Simulation summary

TaAg2AsO6 (space group #2)
functional: AM05
orientationally averaged effective hole mass (harmonic average): 2.458 m_0

PbBa4O5 (space group #79), +1% biaxial strain in the (001) plane
functional: r²SCAN
a-axis lattice constant: 8.678 Å
c: 5.551 Å
mass density: 6.646 g/cm³
mean nearest-neighbour distance: 2.610 Å
shortest Pb–neighbor distance in the first coordination shell: 2.151 Å
longest Pb–X distance (X = first-shell neighbor): 2.151 Å